{"compound": "the reaction Ir(acac)(CO)2* + O* → Ir(CH3C(O)CC(CH3)O)(CO)2* + OH* on Ir(111) precovered with 7.4 O per nm²", "system": "1.61 nm² cell, acac: acetylacetonate", "method": "rev-vdW-DF2", "remark": "this method missed its lab check on clean surfaces' barriers; the barrier may be far too high, as the path may not begin at the reactant's lowest pose", "E_TS − E_IS, with the reactants adsorbed separately as the initial state [eV]": 2.07}
{"compound": "surface reaction of adsorbed ZrHI3 with adsorbed H, giving adsorbed ZrI3 and H2, on the Al-terminated (110) face of D0₂₃-type ZrAl3", "method": "rev-vdW-DF2", "remark": "this method missed its lab check; the saddle is only one stage's, and another may be higher; a lower path, on which other bonds change too, may exist; DFT didn't follow the whole path", "E_TS − E_IS, with the reactants adsorbed separately as the initial state [eV]": 1.13}
{"compound": "reaction Ru(Me-amd)2* + O* → Ru(CH3NC(CH3)NCH2)(Me-amd)* + OH* on Ru(10-15)", "system": "Me-amd: N,N'-dimethylacetamidinate", "method": "optB88-vdW//rev-vdW-DF2", "remark": "the same calculation in rev-vdW-DF2 missed its lab check; the barrier may be far too high, as the path may not begin at the reactant's lowest pose", "E_TS − E_IS, with the reactants adsorbed separately as the initial state [eV]": 1.79}
{"compound": "the reaction Rh(EtCp)(cod)* + O* → Rh(EtCp)* + cyclo[CH(O)CH2CH2CHCHCH2CH2CH]* on Rh(211) precovered with 7.9 O per nm²", "system": "1.78 nm² cell, cod: 1,5-cyclooctadiene", "method": "rev-vdW-DF2", "remark": "this method missed its lab check on clean surfaces' barriers; the layer rearranges into a higher form than its reference, and a lower one may exist; the barrier may be too high, as the path starts above the reactants' lowest state; only an estimate, as no saddle converged", "E_TS − E_IS, with the reactants adsorbed separately as the initial state [eV]": 2.22}
{"compound": "the reaction H2* + I* → HI* + H* on Al/Cu-terminated θ-CuAl2(101)", "method": "RPBE//rev-vdW-DF2", "E_TS − E_IS, with the reactants adsorbed separately as the initial state [eV]": 1.36}
{"compound": "the reaction Mo(C6H6)2* + O* → Mo(cyclo[CCHCHCHCHCH])(C6H6)* + OH* on Mo(321)", "method": "rev-vdW-DF2", "remark": "this method missed its lab check; an adsorbate's ring lies on the surface, and has nearly left its metal; the barrier may be far too high, as the path may not begin at the reactant's lowest pose", "E_TS − E_IS, with the reactants adsorbed separately as the initial state [eV]": 1.48}